Compound & Symmetry & Method & Electronic DOS in a window of about ±0.2 eV centered on the Fermi energy [states/eV per atom] \\
\hline
Ti$_3$N$_2$ & R-3c, no. 167 & DFT-LDA & 0.444 \\